AuGeP$_{2}$ (110) surface in I$\bar{4}$2d, no. 122, t$_{film}$ = 3.9 Å; DFT-HSE06; calculated E$_{g}$: 0.00 eV
MgCa$_{4}$Te$_{5}$ (11$\bar{2}$0) surface in R$\bar{3}$m, no. 166, t$_{film}$ = 8.8 Å; DFT-r2SCAN; calculated E$_{g}$: 2.13 eV